Simulation summary

monoclinic LiGd₄O₂N₃ (C2/m) by r2SCAN meta-GGA → crystallographic density Dx 7.99 g/cm³, signed distance to the hull of all other phases (positive above) 50 meV atom⁻¹, cohesive energy Ec 6.02 eV per atom
hexagonal GdScB₄ (P6/mmm) by r2SCAN meta-GGA → net magnetic moment μ 1.23 μB/atom